Compound; Space group; Theory; Result
Y6Zn5Si; Cmmm; r²SCAN; "Y 4d orbital occupancy per atom 2.5; occupied Y 4d band center relative to the Fermi level -1.83 eV; Zn 3d orbital occupancy per atom 9.9; occupied Zn 3d band center relative to the Fermi level -7.22 eV; Si 3p orbital occupancy per atom 3.3; occupied Si 3p band center relative to the Fermi level -2.29 eV"
Nb2RuTe4; C2/m; r²SCAN; bulk resistivity times mean free path along the axis where the product is largest 39.7 ×10⁻¹⁶ Ω m²
Ra2ScIrO6; Fm-3m; r²SCAN; average iridium spin moment with its induced spin polarisation included 1.99 μB
double perovskite Ca2AlNbO6; -; r²SCAN; "Pugh's ratio B/G 1.71; longitudinal speed of sound 8.70 km s⁻¹; transverse elastic wave velocity v_t 4.99 km s⁻¹; average sound velocity 5.54 km s⁻¹; θ_Debye 740 K; κ_L,min 2.1 W/mK"
Ca2Ag2Si; C2/c; r²SCAN; electronic DOS at the Fermi energy 0.26 per eV per atom
Dy3Pt2Ga9; Immm; r²SCAN; "modulus of elasticity in shear 60.4 GPa; E 151 GPa; Poisson's ratio 0.25; ρ_calc 9.84 g/cm³; inverse volume compressibility 99.7 GPa; elastic anisotropy (universal index) 0.41"
TlAu3O6; C2/m; r2SCAN+rVV10; "hole eff. mass (8° from ab-plane normal) 1.0 m_0; hole effective mass at 8 degrees from the crystallographic a direction 1.4 m_0; b-axis hole effective mass 1.7 m_0"
Sc8As3Se4; C2/m; r²SCAN; "modulus of elasticity in shear 53.6 GPa; E 132 GPa; Poisson's ratio 0.24; ρ_calc 4.71 g/cm³; inverse volume compressibility 83.5 GPa; elastic anisotropy (universal index) 0.56"
C8H6Mn2O6S3; P21/m; r2SCAN+rVV10; "O 2p orbital occupancy per atom 4.4; oxygen 2p band centre (filled states only, valence band top at zero) -5.90 eV; S 3p orbital occupancy per atom 4.0; sulfur 3p band centre (filled states only, valence band top at zero) -3.35 eV"
SrLaY2S4; P2/m; r²SCAN; "average net Bader charge per Sr atom 1.40 e; average net Bader charge per La atom 1.51 e; average net Bader charge per Y atom 1.81 e; average net Bader charge per S atom -1.63 e"
ScV6Sn4; R-3m; r²SCAN; "average net Bader charge per Sc atom 1.48 e; average net Bader charge per V atom 0.51 e; average net Bader charge per Sn atom -1.14 e"
LaCo2B2N; I4/mmm; r²SCAN; "principal component of the electric field gradient at the lanthanum site 1.81 ×10²¹ V/m²; η of the EFG at La 0.00; unsigned quadrupole coupling constant (QCC) of La 9.03 MHz; highest pure quadrupole resonance frequency of lanthanum 1.94 MHz; principal component of the electric field gradient at the cobalt site 4.49 ×10²¹ V/m²; η of the EFG at Co 0.00"